DFT results

Measurements on unstrained SiO2 (amorphous, fused silica) find a band gap of 9.0 eV (298 K). At the HSE06@PBE level, SiO2 in Pna21 (+3% uniaxial strain along [001]) shows a calculated bandgap of 7.3 eV.